When chalcopyrite cadmium tin diarsenide (under biaxial strain of -0.8% in the (110) plane) is calculated with HSE, the calculated lowest direct bandgap is 0.318 eV, the strain energy is 1.320 meV/atom and the mean in-plane stress σ∥ (positive = tensile) is -0.863 GPa. Experimentally, unstrained CdSnAs2 (chalcopyrite, I-42d) has a band gap of 0.26 eV (0 K). When KZnSb (P-6m2) is calculated with HSE, the calculated lowest direct bandgap is 1.222 eV.